Calculated properties

HSE gives the (010) surface of Zr(SeO3)2 (P21/c) (ending in O over O, from the bulk band edges) an electron affinity of 2.35 eV. HSE predicts that a (10$\bar{1}$1)-oriented 9R-barium manganite surface (terminated by Ba over O, from the bulk band edges) has an electron affinity of 2.26 eV. r2SCAN+rVV10 gives the ($\bar{1}$11) facet of copper phosphide CuP$_{15}$ (P$\bar{1}$) (terminated by P over P, CuP, P, P and 6 P, from the bulk band edges) an electron affinity of 3.99 eV. HSE gives a (010)-oriented YSc$_{3}$B$_{4}$O$_{12}$ surface (P$\bar{1}$) (terminated by O over O and Sc$_{2}$B$_{2}$O$_{2}$, from the bulk band edges) an electron affinity of 2.03 eV. r2SCAN+rVV10 gives the (10$\bar{1}$4) facet of cesium samarium sulfide CsSmS$_{2}$ (R$\bar{3}$m) (terminated by S over CsSm, from the bulk band edges) (remark: 4f levels left out) an electron affinity of 2.33 eV. r²SCAN predicts that the (001) facet of lithium tantalum oxide Li$_{5}$TaO$_{5}$ (C2/m) (terminated by half a layer of Li over Li and O, from the bulk band edges) has an electron affinity of 0.16 eV. r2SCAN+U predicts that a (100)-oriented beta-cobalt sulfate surface (terminated by O over S and 3 O, from the bulk band edges) has an electron affinity of 5.90 eV. HSE gives a (110)-oriented nickel orthosilicate spinel surface (terminated by half a layer of NiO$_{2}$ over NiSiO$_{2}$, from the bulk band edges) an electron affinity of 3.25 eV. r²SCAN predicts that the (100) facet of silver bismuth fluoride AgBiF$_{4}$ (P4/mmm) (terminated by half a layer of AgF$_{2}$ over BiF$_{2}$, from the bulk band edges) has an electron affinity of 4.10 eV. HSE predicts that the (11-1) surface of C8H10BaN2O7 (C2/c) (ending in H2O (out of CH4O2N) over CH, C (out of CO), O (out of CO), H, BaCO, CH2ON (out of CH4O2N) and CON, from the bulk band edges) has an electron affinity of 1.46 eV. HSE gives a (110)-oriented RhNiBO$_{5}$ surface (Cc) (terminated by O over B, O and NiO, from the bulk band edges) an electron affinity of 6.62 eV. HSE predicts that the (111) surface of Ca2GaNbO6 (C2/m) (ending in 2 O over O, from the bulk band edges) has an electron affinity of 2.55 eV.